Calculated properties

With LAK on r²SCAN geometries, we obtain for an O atom (bonded to 1 In, 1 Ga and 1 Zn; 3.38 Å from the defect) at an O vacancy (charge 0; the missing O was bonded to 2 In and 2 Zn; nearest metals In at 1.5 Å, Zn at 2.3 Å, In at 2.3 Å, Zn at 3.3 Å and Ga at 3.4 Å) in amorphous InGaZnO4 of low density (5.24 g/cm³) (remark: such values missed their lab check; a learned potential made the glass) a C_Q(¹⁷O) of 5.55 MHz.